bare Cu(111), surface Cu atom (bonded to 9 Cu, and to N of the adsorbate; 0.3 Å above the adsorbate-free surface's top heavy atom; Cu-Cu 2.52 to 2.71 Å, Cu-adsorbate N 2.34 Å) beside intact adsorbed W(NtBu)2(NMe2)2, coverage 0.67 per nm²
functional: RPBE ΔSCF on r2SCAN+rVV10 geometries
remark: its lab check passed, but had no case like this
Cu 2p3/2 binding energy (referenced to the Fermi level, calibrated to one measured line): 932.54 eV
binding energy offset of the copper 2p3/2 photoemission peak from the substrate's own peak: -0.27 eV

clean Cu$_2$O(111) surface, surface Cu atom (bonded to O, and to C of the adsorbate; 0.5 Å below the adsorbate-free surface's top heavy atom) beside intact adsorbed Mo(CO)6, coverage 0.81 per nm²
functional: PBEsol ΔSCF on r2SCAN+rVV10 geometries
remark: its lab check passed, but had no case like this; another termination may be more stable; the surface is metastable, as it has a lower form; partly dissociated, with a bond stretched by over 18%; includes a rearrangement of the slab; its calibration, in a metal, may not carry over; a bond of the surface opens; less sure, as electrons probably drifted into a level that the hole pulls down; less sure for a transition metal in a compound
Cu 2p3/2 BE (vs. E$_{vac}$ of the adsorbate-free surface, one-point calibration to experiment): 938.28 eV

(101)-oriented α-cristobalite SiO$_2$ with a single-silanol surface concentration of 4.9 × 10¹⁴ cm⁻², Cu atom (in C5H7CuO2; bonded to 2 O, and to O of the surface) of the adsorbed product of the step O-H* + Cu(acac)2 → O-Cu(acac)* + Hacac, coverage 0.61 per nm²
functional: HSE06 ΔSCF on r2SCAN+rVV10 geometries
remark: its lab check passed, but had no case like this; its calibration, in a metal, may not carry over; the product may have lower forms; less sure, as electrons probably drifted into a level that the hole pulls down; about the mean of a spin-split line; less sure for a transition metal in a compound
Cu 2p3/2 BE (vs. E$_{vac}$ of the adsorbate-free surface, one-point calibration to experiment): 940.05 eV